First-principles data

At the HSE06 on r2SCAN geometries level, AlP (F-43m) with Si on 3.12% of the Al sites (7.6×10²⁰ cm⁻³) (periodic array of neutral dopants, at the undoped r2SCAN lattice, no spin-orbit coupling) (remark: not checked against measurements) shows a number of conduction electrons per impurity atom of 1 and a calculated undoped host band gap of 2.285 eV.
According to LAK on r2SCAN+rVV10 geometries, HfS₂, P-3m1 phase, with 5.56% of S replaced by Cl (1.7 × 10^21 cm^-3) (bulk layered material, ordered neutral dopants, lattice constants fixed at pristine r2SCAN+rVV10 values, SOC neglected) (remark: not checked against measurements) has a number of conduction electrons per impurity atom of 1.
At the LAK on r2SCAN geometries level, ZnTe (F-43m) with Cl on 1.56% of the Te sites (2.8×10²⁰ cm⁻³) (periodic array of neutral dopants, at the undoped r2SCAN+rVV10 lattice, no spin-orbit coupling) (remark: not checked against measurements) shows a number of conduction electrons per impurity atom of 1.
According to DFT-r2SCAN, the P6₃mc phase of ZnO with 1.39% of its zinc atoms replaced by vanadium (5.9×10²⁰ cm⁻³) (neutral dopants in a periodic supercell, undoped r2SCAN lattice parameters, without SOC) (remark: not checked against measurements; one dopant per cell can't show mixed charge states) has a number of conduction electrons per impurity atom of 1.